First-principles data

Within r²SCAN on HSE06 geometries, a Ta–Sn defect pair (Ta_Hf–Sn_Hf) in monoclinic HfO₂ (charge 0, spin 1/2, about C1 symmetry, nucleus: O with 2 Hf at 2.03 to 2.10 Å and 1 Sn at 2.05 Å, 2.05 Å from the atom with the most spin) (remark: this charge is never the stable one) is found to have a CQ(¹⁷O) of -2.31 MHz and a site spin magnetisation (Voronoi-cell integration) of 0.054 electrons.